Simulation summary

- MoZr3N4 (P-6m2), lattice fixed to that of HfZr3N4: DFT-r2SCAN density of states within about 0.2 eV of the Fermi level 0.567 states/eV per atom